Simulation summary

Within rev-vdW-DF2 on r²SCAN+rVV10 geometries, one Ni atom on free-standing pristine monolayer 1H-WSe2, at 2% biaxial tension (remark: not checked against measurements) is found to have a penetration barrier through the sheet from the landing site of 1.04 eV.
Within r²SCAN+rVV10, Ga single atom on defective free-standing 1H-WS2 monolayer with one missing W atom (remark: not checked against measurements; the atom falls into the opening, which then holds it; leaving the opening costs more) is found to have a penetration barrier through the sheet from the landing site of 0.00 eV.